Ca2Ga(CN3)(CN2) (space group P1) / DFT (r2SCAN) / volume: 13.8 Å³ per atom
Bi2RuO5 (space group P1) / r2SCAN+rVV10 / volume: 13.9 Å³ per atom
CaO₆Si₂V (space group C2/c) / r2SCAN+U / volume: 11.3 Å³ per atom
GeO₆RuSi (space group P2₁) / DFT (r2SCAN) / volume: 10.9 Å³ per atom
NiCuAuSe (space group Immm) / r2SCAN+rVV10 / volume: 15.2 Å³ per atom
CsInO₄Si (space group R3̄) / r2SCANh / volume: 19.6 Å³ per atom
Ca₃O₄Sn (space group C2/m) / DFT (r2SCAN) / volume: 15.2 Å³ per atom
Ge₂MoO₆ (space group I4₁md) / r2SCAN+U / volume: 10.1 Å³ per atom
Ca₃CoO₄ (space group Pmmm) / DFT (r2SCAN) / volume: 12.7 Å³ per atom
Co2FeGe (space group Cmcm) / DFT (r2SCAN) / volume: 11.7 Å³ per atom
MgMnTa₂ (space group C2/m) / DFT (r2SCAN) / volume: 17.2 Å³ per atom
GeO₂Si₂ (space group C2) / DFT (r2SCAN) / volume: 17.4 Å³ per atom